Calculated properties

When the reaction Al-O + H2 → Al-H + H-O of one molecule with one Al-O bond in HfAl₂O₅ (amorphous) (one typical bond, r(Al–O) = 1.79 Å, CN(attacked Al) = 4 O, CN(leaving O) = 1 Al + 2 Hf, θ at O = 120°, 128° relative to the bond) is calculated with r2SCAN+rVV10 (remark: a learned potential made the glass), the change in zero-point energy on forming the prereaction complex from the gas-phase molecule and the empty glass is 0.17 eV.

We ran HSE06 on a Ge vacancy near the interface of GeO2 on Ge(001) (3.5 Å into the Ge from interface 1, at a site bonded to 4 Ge) (remark: one site in one model; one charge is only metastable; a nearby site is lower; a lower state of another sort isn't counted; not converged with the cell's size; this method missed its lab check) and found that its energy of the +1/0 charge transition level above the valence-band maximum of germanium is -0.37 eV, its thermodynamic transition level (+1/0), energy below the conduction band minimum of Ge is 1.04 eV, its (+1/0) charge transition level above the a-GeO₂ VBM is 3.17 eV, its (+1/0) charge transition level below the CBM of amorphous GeO₂ is 2.02 eV, its energy of the 0/-1 charge transition level above the valence-band maximum of germanium is -0.06 eV and its thermodynamic transition level (0/-1), energy below the conduction band minimum of Ge is 0.73 eV.

We ran r2SCAN+rVV10//rev-vdW-DF2 on the surface reaction CHC(O)CHC(CH)O* + O* ⟶ CHC(O)CC(CH)O* + OH* on the Ir(100) slab (remark: not checked against measurements) and found that its ΔE_rxn (species adsorbed separately) is -0.37 eV.

We ran r2SCAN on r2SCAN+rVV10 geometries on a Si atom (bonded to 3 H, and to 2 Ti of the surface) of intact adsorbed SiH3 on pristine TiN (100) facet (areal coverage of 0.86 per square nanometer) and found that its ground-state partial charge on Si from Bader analysis is 1.48 e, its final-state Bader charge of Si, including the core-hole charge is 0.89 e and its Bader electron gain ΔN of the adsorbate in response to core ionization (overestimates the transferred charge) is 0.62.

We ran r2SCAN+rVV10 on a single Bi atom adsorbed at a close-packed step of Ag(100) and found that its d(Ag)_min at the bottom of the step is 2.90 Å, its q_Bader at the step foot is 0.05 e and its magnitude of the Hirshfeld spin moment at the step's foot is 0.00 μ_B.

We ran HSE06 on r2SCAN geometries on an O atom (bonded to 1 In and 3 Zn; 3.49 Å from the defect) at an O vacancy (charge +2; the missing O was bonded to 1 In and 3 Zn; nearest metals Zn at 2.4 Å, In at 2.4 Å, Zn at 2.5 Å, Zn at 2.7 Å and Zn at 2.9 Å) in amorphous InZnO_x (In/Zn = 1/3) (remark: such values missed their lab check; a learned potential made the glass) and found that its NQCC C_Q for ¹⁷O is 4.52 MHz.

We ran HSE06 on r2SCAN geometries on InGaZnO4 (R3m) with V on 11.1% of the Zn sites (1.4×10²¹ cm⁻³) (crystal with Ga and Zn in separate layers, periodic array of neutral dopants, at the undoped r2SCAN lattice, no spin-orbit coupling) (remark: not checked against measurements; unreliable, as the coarse k-mesh may polarize the carriers falsely) and found that its E_v(minority spin) − E_v(majority spin) is 0.007 eV and its minority-minus-majority spin splitting of the conduction band minimum (CBM) is 0.011 eV.

When gaseous IMe (name: 1,3-dimethylimidazol-2-ylidene) is calculated with binary-encounter-Bethe (BEB) theory on G0W0 levels//ωB97X-D3(BJ) (remark: not checked against measurements), the electron-impact TICS at 70 eV is 17.0 Å², the electron-impact TICS at 100 eV is 16.5 Å², the electron-impact TICS at 200 eV is 13.2 Å², the electron-impact TICS at 500 eV is 7.73 Å² and the electron-impact TICS at 1000 eV is 4.69 Å².